IrPd3Ga4 in R3 | r2SCAN | states at Fermi level with spin-orbit coupling 0.39 per eV per atom